YCrF6 (R-3, #148) (at the lattice parameters of BiCrF6) was studied in r2SCAN+rVV10, where its net magnetization equals 0.38 μ_B/atom.
Within DFT-LDA, Fe3Co4Ge (P4/mmm, #123) is found to have a net magnetization of 1.78 μ_B/atom.
Ca2VO4 (Fd-3m, #227) was studied in PBEsol+SOC, where its net magnetization equals 0.14 μ_B/atom.
MnGeN2 (P63/mmc) was studied in DFT (PBEsol), where its net magnetization equals 0.58 μ_B/atom.
Within DFT (PBEsol), Sc2MnRu2Sn (P-3m1, #164) is found to have a net magnetization of 0.46 μ_B/atom.
Within r2SCAN+rVV10, spinel MgV2O4 (Fd-3m, #227) (uniaxially strained by +1.6% along [001], zero transverse strain) (remark: not the ground state) is found to have a net magnetization of 0.57 μ_B/atom.
B2 CoZr (Pm-3m, #221) was studied in WC (remark: not the ground state), where its net magnetization equals 0.42 μ_B/atom.
Within DFT (PBEsol), MnRh2Ga (Fm-3m) is found to have a net magnetization of 1.02 μ_B/atom.
MnIr3 (P4/mmm) (+0.75% biaxial strain in the (110) plane) was studied in DFT (r2SCAN) (remark: not the ground state), where its net magnetization equals 0.00 μ_B/atom.
Mn3PtAs (P-4m2, #115) was studied in r2SCAN+SOC, where its net magnetization equals 0.00 μ_B/atom.
Measurements on unstrained MnAu2 (I4/mmm) find a saturation moment per atom of 1.16 μB (in a saturating field, field-induced ferromagnetic state, above 20 kOe). Within TM, MnAu2 (I4/mmm, #139) (at the lattice parameters of TiAu2) is found to have a net magnetization of 1.35 μ_B/atom.
Within r2SCAN+D3(BJ)-ATM, FrOsF6 (R-3m) (+2% biaxial strain in the (10-10) plane, other dimensions held) is found to have a net magnetization of 0.38 μ_B/atom.